First-principles data

formula; symmetry; case; method; remark; result
wurtzite AlN; P63mc; Ge on Al's site next to Li on Al's site, charge 0, spin 1/2, about Cs symmetry, nucleus: N with 4 Al at 1.89 to 1.90 Å, 2.88 Å from the atom with the most spin; DD-PBE0 on HSE06 geometries; -; "isotropic hyperfine parameter A_iso of ¹⁴N 3.40 MHz; axial part b of the ¹⁴N hyperfine interaction (A∥ = a_iso + 2b) 2.50 MHz; e²Qq/h (¹⁴N) 0.19 MHz; spin density integrated over the atom's Voronoi cell 0.043 electrons"
wurtzite GaN; P63mc; Ca on Ga's site next to In on Ga's site, charge +1, spin 1, about Cs symmetry, nucleus: N with 4 Ga at 1.93 to 1.95 Å, 2.89 Å from the atom with the most spin, mean of 2 alike; r²SCAN on HSE06 geometries; in a test radical the isotropic part was over 25% off the all-electron value; "isotropic hyperfine parameter A_iso of ¹⁴N 2.12 MHz; axial part b of the ¹⁴N hyperfine interaction (A∥ = a_iso + 2b) 1.79 MHz"